| Compound | System | Theory | Remark | Result |
|---|---|---|---|---|
| amorphous SiO2 with 4.1 OH per 100 Å² of surface | reaction O-[C5H13O2Si]* + Mo(NtBu)2(NMe2)2 → O-Mo(NtBu)2(NMe2)* + [C5H13O2Si]NMe2 (Mo(NtBu)2(NMe2)2 = bis(tert-butylimido)bis(dimethylamido)molybdenum) at a full inhibitor layer of trimethoxy(propyl)silane (bound by Si(nPr)(OMe)3 + H* → SiC5H13O2* + CH4O; 2.8 per nm²), less one molecule per cell,, 1.45 nm² cell | r²SCAN+rVV10 | an unconfirmed saddle; one patch of a glass that a learned potential made; the slab has a lower form | Bader charge of the reacting O atom at the transition state -1.58 e; Bader charge of the reacting Si atom at the transition state 3.19 e; Bader charge of the reacting Mo atom at the transition state 2.27 e; Bader charge of the reacting N atom at the transition state -1.42 e |
| amorphous HfO2 with 6.7 OH per 100 Å² of surface | reaction C6H9* + H* → BuCCH at a full inhibitor layer of 1-hexyne (bound by BuCCH + OH* → C6H9* + H2O; 5.0 per nm²), 1.19 nm² cell | r²SCAN+rVV10 | one patch of a glass that a learned potential made; the reference surface relaxed to a lower form | Bader charge of the reacting O atom at the transition state -1.27 e; Bader charge of the reacting Hf atom at the transition state 2.68 e; Bader charge of the reacting H atom at the transition state 0.45 e; Bader charge of the reacting C atom at the transition state -0.09 e |
| amorphous Al2O3 with 7.2 OH per 100 Å² of surface | reaction O-H* + AlMe3 → O-AlMe2* + CH4 (AlMe3 = trimethylaluminium) at a full inhibitor layer of (dimethylamino)trimethylsilane (bound by SiMe3(NMe2) + H* → SiC3H9* + C2H7N; 2.7 per nm²), 1.11 nm² cell | r²SCAN+rVV10 | one patch of a glass that a learned potential made; the slab has a lower form | Bader charge of the reacting O atom at the transition state -1.59 e; Bader charge of the reacting H atom at the transition state 0.43 e; Bader charge of the reacting Al atom at the transition state 2.43 e; Bader charge of the reacting C atom at the transition state -0.59 e |